Computed values

According to rev-vdW-DF2, WTiS3Se (P3m1) (at 4.5 GPa) has a mean density of states in a window of roughly ±0.2 eV centred on EF of 0.286 states/eV per atom. According to revPBE, WCrN₂ (P6̄m2) (-0.5% biaxial strain in the (0001) plane) has a mean density of states in a window of roughly ±0.2 eV centred on EF of 0.754 states/eV per atom, an average vF of 2.895 10⁵ m/s, a spin polarization near the Fermi level of 38.27 % and a largest atomic spin magnetic moment of 0.990 μB.